Calculated properties

Task: estimate the LDA on r²SCAN geometries result for glide on (111) with slip vector 1/2[1-10] in BAs [F-43m] (shuffle-set slip, 10×10²⁰ conduction electrons per cubic centimeter) (remark: not checked against measurements).
Answer: unstable stacking fault energy γ_usf with relaxation only normal to the slip plane 2610 mJ/m²

Task: estimate the HISS result for O vacancy with added F near the amorphous HfO2/amorphous InGaZn4O7 interface (in the amorphous HfO2, 0.2 Å away from interface 1) (remark: one site in one model; shallow levels aren't counted).
Answer: charge state stable throughout the band gap of amorphous InGaZn4O7 1 e

Q: What does r²SCAN+rVV10 on rescaled r²SCAN geometries give for the bound Cl–vacancy pair, with the vacancy on the Ru site, in RuSi [Pm-3m] (Cl with 6 Si and 2 Ru neighbors) (remark: not checked against measurements; the small cell strains the interstitial, raising its energy)?
A: The binding energy E_b between the vacancy and the Cl interstitial (zero-point vibrations omitted, positive if binding is favourable) is 4.63 eV and the vacancy trap binding energy for the chlorine interstitial (attraction positive, r2SCAN ZPVE included) is 4.65 eV.

Q: What does transition-state theory on optB88-vdW//r²SCAN+rVV10 give for (tert-butyl)phosphine adsorbed on amorphous SiO2 dried to 1.4 free OH per nm², with strained Si atoms exposed (lateral cell area 1.45 nm², under 10 Pa of gas) (remark: not checked against measurements; one patch of a glass that a learned potential made; the slab has a lower form)?
A: The log10 θ_eq of the intact molecule at 250 °C, neglecting reactions is -1.3.

Q: What does B2GP-PLYP-D3(BJ)//ωB97X-D3(BJ) give for gaseous SiMe3F (name: fluorotrimethylsilane) (remark: not checked against measurements)?
A: The IE_v is 10.87 eV and the adiabatic IP is 9.80 eV.

Q: What does HSE06 on r²SCAN geometries give for slip by 1/3[1-100] on (0001) in SiC [P63mc] (6H polytype, in the glide set, with 10×10²⁰ free holes per cm³) (remark: not checked against measurements)?
A: The unstable stacking fault energy γ_usf with relaxation only normal to the slip plane is 2519 mJ/m² and the generalised stacking fault energy at complete slip, with relaxation restricted to the normal direction is 1.7 mJ/m².

Task: estimate the r²SCAN on r²SCAN+rVV10 geometries result for Zr substituting for Hf at the 180° domain wall on (110) in ferroelectric orthorhombic (Pca2_1) Hf0.5Zr0.5O2 (with the tetragonal pattern reversed and the polar layers in register, cations ordered in planes that alternate along c, charge 0, defect at (0, 0, 0) of the non-polar parent's cell, one defect per 74 Å² of wall) (remark: not checked against measurements).
Answer: trapping energy of the defect at the domain wall, positive if attractive 0.001 eV and unsigned energy difference of the defect between the two domains 0.001 eV

Task: estimate the HSE06 result for a substitutional chlorine impurity (Cl_O) in an amorphous oxide of In and Zn in the atomic ratio 5:1 (Fermi level at the conduction band edge, reference states ½Cl2 and ½O2, oxygen site with original nearest neighbors Zn (1.93 Å) and In (2.10, 2.14 Å)) (remark: a learned potential made the glass; not checked against measurements; one site in one model).
Answer: E_f (q = +1) 0.42 eV